DFT results

cubic thallium chloride (P2₁3) by r2SCAN+rVV10 => calculated band gap 3.08 eV; vs experimental value: TlCl (Pm-3m): band gap = 3.22 eV (indirect)